DFT results

r²SCAN+rVV10 run on bare β-Si3N4(0001), C atom (bonded to 2 H and 2 C; C-C 1.49 to 1.53 Å) of intact adsorbed Ru(EtCp)2, coverage 0.67 per nm² (remark: the surface is metastable, as it has a lower form; partly dissociated, with a bond stretched by over 18%) finished: shortest C–H bond length = 1.09 Å, longest C–H bond length = 1.10 Å, z − z(top heavy atom of the adsorbate-free surface) = 2.9 Å
r²SCAN+rVV10 run on Cu(100) (clean surface), C atom (in CH3; bonded to 3 H, and to 2 Cu of the surface; one of 2 alike) of reacted InMe3 (split into CH3In (on Cu) and 2 × CH3 (on Cu)), coverage 0.99 per nm² (remark: other products may be lower) finished: shortest C–H bond length = 1.09 Å, longest C–H bond length = 1.11 Å, shortest C–Cu bond length to the surface = 2.09 Å, longest C–Cu(surf) bond length = 2.18 Å, z − z(top heavy atom of the adsorbate-free surface) = 1.9 Å